DFT results

Task: estimate the r²SCAN with a full core hole result for an O atom (neighbours Ga at 1.81 Å (which has 4 O), Ga at 1.86 Å (3 O), In at 2.14 Å (6 O); 3.06 Å from the defect) at an O vacancy (charge 0; the missing O was bonded to 1 Ga and 2 Zn; nearest metals Ga at 1.4 Å, Zn at 1.8 Å, Ga at 2.9 Å, Zn at 3.1 Å and Ga at 3.8 Å) in reduced-density amorphous InGaZnO4 (ρ = 5.53 g cm⁻³) (remark: such values missed their lab check; a learned potential made the glass).
Answer: ΔE_onset (O K-edge XAS, relative to the same atom without the defect) -0.25 eV and defect-induced shift of the same atom's O K-edge absorption centroid 0.03 eV